## corundum-type indium(III) oxide (R-3c)
AMSET without the carriers' screening of phonons (r2SCAN's bands fitted to HSE06's, with spin-orbit coupling) results
POP share of the total hole scattering rate at 600 K (pure crystal): 97 %
AMSET peak σS² along the most favorable axis divided by σS² along the least favorable axis at equal p-type doping and 600 K: 1.6
maximum p-type power factor along the best axis at 600 K from AMSET: 10.8 μW/(cm K²)
σ (p = 10¹⁹ cm⁻³, 600 K, AMSET): 1 S/cm
hole mobility at p = 10¹⁹ cm⁻³ and 600 K (AMSET): 1 cm² V⁻¹ s⁻¹

## CdMgSeTe (R3m)
AMSET without the carriers' screening of phonons (r2SCAN's bands fitted to HSE06's, with spin-orbit coupling) results
POP share of the total hole scattering rate at 600 K (pure crystal): 93 %
AMSET peak σS² along the most favorable axis divided by σS² along the least favorable axis at equal p-type doping and 600 K: 87.0
maximum p-type power factor along the best axis at 600 K from AMSET: 8.7 μW/(cm K²)
σ (p = 10¹⁹ cm⁻³, 600 K, AMSET): 33 S/cm
hole mobility at p = 10¹⁹ cm⁻³ and 600 K (AMSET): 20 cm² V⁻¹ s⁻¹

## chalcopyrite copper aluminum disulfide
AMSET without the carriers' screening of phonons (r2SCAN's bands fitted to HSE06's, with spin-orbit coupling) results
POP share of the total hole scattering rate at 600 K (pure crystal): 98 %
AMSET peak σS² along the most favorable axis divided by σS² along the least favorable axis at equal p-type doping and 600 K: 1.1
maximum p-type power factor along the best axis at 600 K from AMSET: 17.3 μW/(cm K²)
σ (p = 10¹⁹ cm⁻³, 600 K, AMSET): 10 S/cm
hole mobility at p = 10¹⁹ cm⁻³ and 600 K (AMSET): 6 cm² V⁻¹ s⁻¹

## Cu2GaInTe4 (I-4)
AMSET without the carriers' screening of phonons (r2SCAN's bands fitted to HSE06's, with spin-orbit coupling) results
POP share of the total hole scattering rate at 600 K (pure crystal): 90 %
AMSET peak σS² along the most favorable axis divided by σS² along the least favorable axis at equal p-type doping and 600 K: 1.0
maximum p-type power factor along the best axis at 600 K from AMSET: 27.3 μW/(cm K²)
σ (p = 10¹⁹ cm⁻³, 600 K, AMSET): 111 S/cm
hole mobility at p = 10¹⁹ cm⁻³ and 600 K (AMSET): 70 cm² V⁻¹ s⁻¹

## Bi2CaSe4 (R-3m)
AMSET without the carriers' screening of phonons (r2SCAN's bands fitted to HSE06's, with spin-orbit coupling) results
POP share of the total hole scattering rate at 600 K (pure crystal): 97 %
AMSET peak σS² along the most favorable axis divided by σS² along the least favorable axis at equal p-type doping and 600 K: 69.2
maximum p-type power factor along the best axis at 600 K from AMSET: 3.0 μW/(cm K²)
σ (p = 10¹⁹ cm⁻³, 600 K, AMSET): 41 S/cm
hole mobility at p = 10¹⁹ cm⁻³ and 600 K (AMSET): 25 cm² V⁻¹ s⁻¹

## CaCd2Se3 (Imm2)
AMSET without the carriers' screening of phonons (r2SCAN's bands fitted to HSE06's, with spin-orbit coupling) results
POP share of the total hole scattering rate at 600 K (pure crystal): 92 %
AMSET peak σS² along the most favorable axis divided by σS² along the least favorable axis at equal p-type doping and 600 K: 3.0
maximum p-type power factor along the best axis at 600 K from AMSET: 9.0 μW/(cm K²)
σ (p = 10¹⁹ cm⁻³, 600 K, AMSET): 4 S/cm
hole mobility at p = 10¹⁹ cm⁻³ and 600 K (AMSET): 3 cm² V⁻¹ s⁻¹

## ilmenite-type TiSnO3 (R-3)
AMSET without the carriers' screening of phonons (r2SCAN's bands fitted to HSE06's, with spin-orbit coupling) results
POP share of the total hole scattering rate at 600 K (pure crystal): 96 %
AMSET peak σS² along the most favorable axis divided by σS² along the least favorable axis at equal p-type doping and 600 K: 1.7
maximum p-type power factor along the best axis at 600 K from AMSET: 2.8 μW/(cm K²)
σ (p = 10¹⁹ cm⁻³, 600 K, AMSET): 34 S/cm
hole mobility at p = 10¹⁹ cm⁻³ and 600 K (AMSET): 21 cm² V⁻¹ s⁻¹

## Be2CuGaS4 (I-42m)
AMSET without the carriers' screening of phonons (r2SCAN's bands fitted to HSE06's, with spin-orbit coupling) results
POP share of the total hole scattering rate at 600 K (pure crystal): 97 %
AMSET peak σS² along the most favorable axis divided by σS² along the least favorable axis at equal p-type doping and 600 K: 1.6
maximum p-type power factor along the best axis at 600 K from AMSET: 15.5 μW/(cm K²)
σ (p = 10¹⁹ cm⁻³, 600 K, AMSET): 17 S/cm
hole mobility at p = 10¹⁹ cm⁻³ and 600 K (AMSET): 11 cm² V⁻¹ s⁻¹

## N3VZn2 (Cmc2_1)
AMSET without the carriers' screening of phonons (r2SCAN's bands fitted to HSE06's, with spin-orbit coupling) results
POP share of the total hole scattering rate at 600 K (pure crystal): 98 %
AMSET peak σS² along the most favorable axis divided by σS² along the least favorable axis at equal p-type doping and 600 K: 2.4
maximum p-type power factor along the best axis at 600 K from AMSET: 14.8 μW/(cm K²)
σ (p = 10¹⁹ cm⁻³, 600 K, AMSET): 15 S/cm
hole mobility at p = 10¹⁹ cm⁻³ and 600 K (AMSET): 9 cm² V⁻¹ s⁻¹

## Be2MgTe3 (Cc)
AMSET without the carriers' screening of phonons (r2SCAN's bands fitted to HSE06's, with spin-orbit coupling) results
POP share of the total hole scattering rate at 600 K (pure crystal): 94 %
AMSET peak σS² along the most favorable axis divided by σS² along the least favorable axis at equal p-type doping and 600 K: 1.1
maximum p-type power factor along the best axis at 600 K from AMSET: 13.6 μW/(cm K²)
σ (p = 10¹⁹ cm⁻³, 600 K, AMSET): 43 S/cm
hole mobility at p = 10¹⁹ cm⁻³ and 600 K (AMSET): 27 cm² V⁻¹ s⁻¹

## skutterudite Ge3Rh2S3
AMSET without the carriers' screening of phonons (r2SCAN's bands fitted to HSE06's, with spin-orbit coupling) results
POP share of the total hole scattering rate at 600 K (pure crystal): 98 %
AMSET peak σS² along the most favorable axis divided by σS² along the least favorable axis at equal p-type doping and 600 K: 1.2
maximum p-type power factor along the best axis at 600 K from AMSET: 12.2 μW/(cm K²)
σ (p = 10¹⁹ cm⁻³, 600 K, AMSET): 153 S/cm
hole mobility at p = 10¹⁹ cm⁻³ and 600 K (AMSET): 95 cm² V⁻¹ s⁻¹

## cubic antiperovskite Ca3NSb
AMSET without the carriers' screening of phonons (r2SCAN's bands fitted to HSE06's, with spin-orbit coupling) results
POP share of the total hole scattering rate at 600 K (pure crystal): 99 %
AMSET peak σS² along the most favorable axis divided by σS² along the least favorable axis at equal p-type doping and 600 K: 1.0
maximum p-type power factor along the best axis at 600 K from AMSET: 5.5 μW/(cm K²)
σ (p = 10¹⁹ cm⁻³, 600 K, AMSET): 66 S/cm
hole mobility at p = 10¹⁹ cm⁻³ and 600 K (AMSET): 41 cm² V⁻¹ s⁻¹

## Ga4Te3 (Pnnm)
AMSET without the carriers' screening of phonons (r2SCAN's bands fitted to HSE06's, with spin-orbit coupling) results
POP share of the total hole scattering rate at 600 K (pure crystal): 94 %
AMSET peak σS² along the most favorable axis divided by σS² along the least favorable axis at equal p-type doping and 600 K: 6.5
maximum p-type power factor along the best axis at 600 K from AMSET: 11.8 μW/(cm K²)
σ (p = 10¹⁹ cm⁻³, 600 K, AMSET): 116 S/cm
hole mobility at p = 10¹⁹ cm⁻³ and 600 K (AMSET): 72 cm² V⁻¹ s⁻¹

## AgCuSiTe4Zn (I-4)
AMSET without the carriers' screening of phonons (r2SCAN's bands fitted to HSE06's, with spin-orbit coupling) results
POP share of the total hole scattering rate at 600 K (pure crystal): 93 %
AMSET peak σS² along the most favorable axis divided by σS² along the least favorable axis at equal p-type doping and 600 K: 1.1
maximum p-type power factor along the best axis at 600 K from AMSET: 24.1 μW/(cm K²)
σ (p = 10¹⁹ cm⁻³, 600 K, AMSET): 100 S/cm
hole mobility at p = 10¹⁹ cm⁻³ and 600 K (AMSET): 62 cm² V⁻¹ s⁻¹

## O3Rb2Sn2 (R-3m)
AMSET without the carriers' screening of phonons (r2SCAN's bands fitted to HSE06's, with spin-orbit coupling) results
POP share of the total hole scattering rate at 600 K (pure crystal): 100 %
AMSET peak σS² along the most favorable axis divided by σS² along the least favorable axis at equal p-type doping and 600 K: 1.3
maximum p-type power factor along the best axis at 600 K from AMSET: 2.1 μW/(cm K²)
σ (p = 10¹⁹ cm⁻³, 600 K, AMSET): 35 S/cm
hole mobility at p = 10¹⁹ cm⁻³ and 600 K (AMSET): 22 cm² V⁻¹ s⁻¹

## alpha-aluminum oxide
AMSET without the carriers' screening of phonons (r2SCAN's bands fitted to HSE06's, with spin-orbit coupling) results
POP share of the total hole scattering rate at 600 K (pure crystal): 97 %
AMSET peak σS² along the most favorable axis divided by σS² along the least favorable axis at equal p-type doping and 600 K: 1.6
maximum p-type power factor along the best axis at 600 K from AMSET: 8.7 μW/(cm K²)
σ (p = 10¹⁹ cm⁻³, 600 K, AMSET): 3 S/cm
hole mobility at p = 10¹⁹ cm⁻³ and 600 K (AMSET): 2 cm² V⁻¹ s⁻¹

## Au2Ba4O7 (P2_1/c)
AMSET without the carriers' screening of phonons (r2SCAN's bands fitted to HSE06's, with spin-orbit coupling) results
POP share of the total hole scattering rate at 600 K (pure crystal): 100 %
AMSET peak σS² along the most favorable axis divided by σS² along the least favorable axis at equal p-type doping and 600 K: 20.0
maximum p-type power factor along the best axis at 600 K from AMSET: 1.7 μW/(cm K²)
σ (p = 10¹⁹ cm⁻³, 600 K, AMSET): 0.00 S/cm
hole mobility at p = 10¹⁹ cm⁻³ and 600 K (AMSET): 0.0 cm² V⁻¹ s⁻¹

## chalcopyrite copper aluminum diselenide (I-42d)
AMSET without the carriers' screening of phonons (r2SCAN's bands fitted to HSE06's, with spin-orbit coupling) results
POP share of the total hole scattering rate at 600 K (pure crystal): 98 %
AMSET peak σS² along the most favorable axis divided by σS² along the least favorable axis at equal p-type doping and 600 K: 1.2
maximum p-type power factor along the best axis at 600 K from AMSET: 18.5 μW/(cm K²)
σ (p = 10¹⁹ cm⁻³, 600 K, AMSET): 20 S/cm
hole mobility at p = 10¹⁹ cm⁻³ and 600 K (AMSET): 12 cm² V⁻¹ s⁻¹

## wurtzite-derived Mg2SbN3 (Cmc21)
AMSET without the carriers' screening of phonons (r2SCAN's bands fitted to HSE06's, with spin-orbit coupling) results
POP share of the total hole scattering rate at 600 K (pure crystal): 76 %
AMSET peak σS² along the most favorable axis divided by σS² along the least favorable axis at equal p-type doping and 600 K: 4.3
maximum p-type power factor along the best axis at 600 K from AMSET: 7.4 μW/(cm K²)
σ (p = 10¹⁹ cm⁻³, 600 K, AMSET): 8 S/cm
hole mobility at p = 10¹⁹ cm⁻³ and 600 K (AMSET): 5 cm² V⁻¹ s⁻¹

## SbPO4 (P21/m)
AMSET without the carriers' screening of phonons (r2SCAN's bands fitted to HSE06's, with spin-orbit coupling) results
POP share of the total hole scattering rate at 600 K (pure crystal): 98 %
AMSET peak σS² along the most favorable axis divided by σS² along the least favorable axis at equal p-type doping and 600 K: 14.5
maximum p-type power factor along the best axis at 600 K from AMSET: 5.8 μW/(cm K²)
σ (p = 10¹⁹ cm⁻³, 600 K, AMSET): 4 S/cm
hole mobility at p = 10¹⁹ cm⁻³ and 600 K (AMSET): 3 cm² V⁻¹ s⁻¹

## Cu2GaAlSeS3 (P1)
AMSET without the carriers' screening of phonons (r2SCAN's bands fitted to HSE06's, with spin-orbit coupling) results
POP share of the total hole scattering rate at 600 K (pure crystal): 97 %
AMSET peak σS² along the most favorable axis divided by σS² along the least favorable axis at equal p-type doping and 600 K: 1.1
maximum p-type power factor along the best axis at 600 K from AMSET: 18.2 μW/(cm K²)
σ (p = 10¹⁹ cm⁻³, 600 K, AMSET): 18 S/cm
hole mobility at p = 10¹⁹ cm⁻³ and 600 K (AMSET): 11 cm² V⁻¹ s⁻¹

## chalcopyrite magnesium silicon phosphide
AMSET without the carriers' screening of phonons (r2SCAN's bands fitted to HSE06's, with spin-orbit coupling) results
POP share of the total hole scattering rate at 600 K (pure crystal): 88 %
AMSET peak σS² along the most favorable axis divided by σS² along the least favorable axis at equal p-type doping and 600 K: 1.3
maximum p-type power factor along the best axis at 600 K from AMSET: 21.0 μW/(cm K²)
σ (p = 10¹⁹ cm⁻³, 600 K, AMSET): 32 S/cm
hole mobility at p = 10¹⁹ cm⁻³ and 600 K (AMSET): 20 cm² V⁻¹ s⁻¹

## GeO (germanium monoxide) (P2_12_12_1)
AMSET without the carriers' screening of phonons (r2SCAN's bands fitted to HSE06's, with spin-orbit coupling) results
POP share of the total hole scattering rate at 600 K (pure crystal): 84 %
AMSET peak σS² along the most favorable axis divided by σS² along the least favorable axis at equal p-type doping and 600 K: 3.3
maximum p-type power factor along the best axis at 600 K from AMSET: 7.7 μW/(cm K²)
σ (p = 10¹⁹ cm⁻³, 600 K, AMSET): 13 S/cm
hole mobility at p = 10¹⁹ cm⁻³ and 600 K (AMSET): 8 cm² V⁻¹ s⁻¹

## Y2SeS2 (Immm)
AMSET without the carriers' screening of phonons (r2SCAN's bands fitted to HSE06's, with spin-orbit coupling) results
POP share of the total hole scattering rate at 600 K (pure crystal): 98 %
AMSET peak σS² along the most favorable axis divided by σS² along the least favorable axis at equal p-type doping and 600 K: 3.2
maximum p-type power factor along the best axis at 600 K from AMSET: 8.1 μW/(cm K²)
σ (p = 10¹⁹ cm⁻³, 600 K, AMSET): 9 S/cm
hole mobility at p = 10¹⁹ cm⁻³ and 600 K (AMSET): 6 cm² V⁻¹ s⁻¹

## GeTe4Zr (Cmc2_1)
AMSET without the carriers' screening of phonons (r2SCAN's bands fitted to HSE06's, with spin-orbit coupling) results
POP share of the total hole scattering rate at 600 K (pure crystal): 93 %
AMSET peak σS² along the most favorable axis divided by σS² along the least favorable axis at equal p-type doping and 600 K: 59.0
maximum p-type power factor along the best axis at 600 K from AMSET: 52.3 μW/(cm K²)
σ (p = 10¹⁹ cm⁻³, 600 K, AMSET): 80 S/cm
hole mobility at p = 10¹⁹ cm⁻³ and 600 K (AMSET): 50 cm² V⁻¹ s⁻¹

## cubic antiperovskite AsMg3N
AMSET without the carriers' screening of phonons (r2SCAN's bands fitted to HSE06's, with spin-orbit coupling) results
POP share of the total hole scattering rate at 600 K (pure crystal): 99 %
AMSET peak σS² along the most favorable axis divided by σS² along the least favorable axis at equal p-type doping and 600 K: 1.0
maximum p-type power factor along the best axis at 600 K from AMSET: 7.1 μW/(cm K²)
σ (p = 10¹⁹ cm⁻³, 600 K, AMSET): 21 S/cm
hole mobility at p = 10¹⁹ cm⁻³ and 600 K (AMSET): 13 cm² V⁻¹ s⁻¹

## inverse spinel zinc orthostannate (Imma)
AMSET without the carriers' screening of phonons (r2SCAN's bands fitted to HSE06's, with spin-orbit coupling) results
POP share of the total hole scattering rate at 600 K (pure crystal): 94 %
AMSET peak σS² along the most favorable axis divided by σS² along the least favorable axis at equal p-type doping and 600 K: 54.2
maximum p-type power factor along the best axis at 600 K from AMSET: 10.3 μW/(cm K²)
σ (p = 10¹⁹ cm⁻³, 600 K, AMSET): 2 S/cm
hole mobility at p = 10¹⁹ cm⁻³ and 600 K (AMSET): 1 cm² V⁻¹ s⁻¹

## S6SiSn2 (C2/c)
AMSET without the carriers' screening of phonons (r2SCAN's bands fitted to HSE06's, with spin-orbit coupling) results
POP share of the total hole scattering rate at 600 K (pure crystal): 96 %
AMSET peak σS² along the most favorable axis divided by σS² along the least favorable axis at equal p-type doping and 600 K: 5.9
maximum p-type power factor along the best axis at 600 K from AMSET: 3.0 μW/(cm K²)
σ (p = 10¹⁹ cm⁻³, 600 K, AMSET): 2 S/cm
hole mobility at p = 10¹⁹ cm⁻³ and 600 K (AMSET): 1 cm² V⁻¹ s⁻¹

## Na2ZnSe2 (Ibam)
AMSET without the carriers' screening of phonons (r2SCAN's bands fitted to HSE06's, with spin-orbit coupling) results
POP share of the total hole scattering rate at 600 K (pure crystal): 98 %
AMSET peak σS² along the most favorable axis divided by σS² along the least favorable axis at equal p-type doping and 600 K: 1.3
maximum p-type power factor along the best axis at 600 K from AMSET: 3.5 μW/(cm K²)
σ (p = 10¹⁹ cm⁻³, 600 K, AMSET): 3 S/cm
hole mobility at p = 10¹⁹ cm⁻³ and 600 K (AMSET): 2 cm² V⁻¹ s⁻¹

## I3IrTe6 (R-3c), temperature: 600, bands: hse06, carriers: holes, doping: 19
AMSET without the carriers' screening of phonons (r2SCAN's bands fitted to HSE06's, with spin-orbit coupling) results
POP share of the total hole scattering rate at 600 K (pure crystal): 89 %
inverse hole lifetime due to polar phonons in the impurity-free crystal at 600 K: 167.8 per ps
σ (p = 10¹⁹ cm⁻³, 600 K, AMSET): 17 S/cm
AMSET-predicted Seebeck coefficient α at n_h = 10¹⁹ cm⁻³ and T = 600 K: 451 μV K⁻¹

## Ca3Ga2P4 (C2/c)
AMSET without the carriers' screening of phonons (r2SCAN's bands fitted to HSE06's, with spin-orbit coupling) results
POP share of the total hole scattering rate at 600 K (pure crystal): 99 %
AMSET peak σS² along the most favorable axis divided by σS² along the least favorable axis at equal p-type doping and 600 K: 2.1
maximum p-type power factor along the best axis at 600 K from AMSET: 5.8 μW/(cm K²)
σ (p = 10¹⁹ cm⁻³, 600 K, AMSET): 42 S/cm
hole mobility at p = 10¹⁹ cm⁻³ and 600 K (AMSET): 26 cm² V⁻¹ s⁻¹

## Pb4S4SnTe (R3m)
AMSET without the carriers' screening of phonons (r2SCAN's bands fitted to HSE06's, with spin-orbit coupling) results
POP share of the total hole scattering rate at 600 K (pure crystal): 98 %
AMSET peak σS² along the most favorable axis divided by σS² along the least favorable axis at equal p-type doping and 600 K: 1.4
maximum p-type power factor along the best axis at 600 K from AMSET: 11.5 μW/(cm K²)
σ (p = 10¹⁹ cm⁻³, 600 K, AMSET): 293 S/cm
hole mobility at p = 10¹⁹ cm⁻³ and 600 K (AMSET): 173 cm² V⁻¹ s⁻¹